DFT results

We ran PBEsol on HSE06 geometries on Au on Si's site next to B on Si's site in diamond cubic Si [Fd-3m] (charge +1, spin 1/2, about C3v symmetry, nucleus: Si with 4 Si at 2.35 to 2.36 Å, 5.74 Å from the atom with the most spin, mean of 3 alike) (remark: sensitive to the k-mesh) and found that its net spin on the atom (in its Voronoi cell) is 0.011 electrons.
We ran PBEsol on HSE06 geometries on Pt on Si's site in β-Si3N4 [P63/m] (charge +1, spin 1/2, about Cs symmetry, nucleus: Pt with 4 N at 1.84 to 2.00 Å, part of the defect and with the most spin) and found that its net spin on the atom (in its Voronoi cell) is 0.354 electrons.